First-principles data

formula, symmetry, case, functional, "near-Fermi-level density of states (DOS, window half-width ≈ 0.4 eV) [states/eV per atom]"
Y8Sb3Te4, C2/m, "Se substituting for Te (site 3 of 3), 1 in 8", r²SCAN+SOC, 0.461
Y2Pd4Ga3Ge (yttrium palladium gallium germanide), "P-4m2, no. 115", "neutral Y-on-Pd antisite defect (Y_Pd) (site 1 of 3), calculated in a cell of 30 atoms", HSEsol, 0.391